{"compound": "SnSi3Ge4", "space_group": "R3m", "method": "GGA-PBEsol", "DOS near EF (about ±0.2 eV) [states/eV per atom]": 0.049}
{"compound": "PdPt3", "space_group": "P4/mmm", "method": "PW91", "DOS near EF (about ±0.2 eV) [states/eV per atom]": 1.900, "average Fermi velocity [10⁵ m/s]": 3.065}